* HfSiC2 [P63mc]: SevenNet-0 (machine-learned potential) arithmetic mean of the Voigt and Reuss shear moduli 67.89 GPa, polycrystalline Young's modulus (Hill) 182.0 GPa, second-order elastic constant C11 314.5 GPa, second-order elastic constant C12 150.3 GPa, second-order elastic constant C13 117.8 GPa, second-order elastic constant C33 315.5 GPa
* W3N8 [Cmmm], keeping the W3O8 lattice: PBE average distance from each atom to its closest neighbor 1.943 Å, average distance from the N site to its first coordination shell 2.075 Å
* Re3Cr3Pt2 [Amm2]: PET-OMat-S (machine-learned potential) formation enthalpy -0.13 eV per atom
* VW2NbS8 [P3m1], +2.25% (0001) biaxial strain: vdW-DF2 highest spin moment of any atom 0.878 Bohr magnetons
* ScRuGe [P-62m]: PBEsol density of states within about 0.2 eV of the Fermi energy 0.313 states/eV per atom
* MnP-type palladium monogermanide [Pnma]: RPBE formation enthalpy -0.43 eV per atom
* CdNi2Br6, atomically thin sheet, +2% in-plane uniaxial strain perpendicular to the shortest lattice vector, other dimensions fixed: PBEsol average distance from each atom to its closest neighbor 2.543 Å, geometric thickness (center to center of the outermost atoms) 3.012 Å, distance from bromine to the closest atom in its first coordination shell 2.504 Å, largest Br–ligand distance in the first coordination shell 2.795 Å
* half-Heusler IrMnSb [F-43m]: revPBE magnetic moment per atom 1.02 Bohr magnetons per atom [measured: saturation moment per atom 1.27 μB (C1_b half-Heusler)]
* Cd3Se2Te [P3m1]: PBE0 calculated direct band gap 1.325 eV
* Na3V6N11 [P4bm], at 4 GPa: LDA hole conductivity effective mass (directional harmonic mean) 1.515 mₑ
* Ge3Si3N8 [P31c], +2% biaxial strain in the (0001) plane: PBE0@PBE calculated band-gap energy 5.36 eV
* lanthanum orthotantalate (LaTaO4) [P-4m2]: AM05 calculated direct band gap 2.566 eV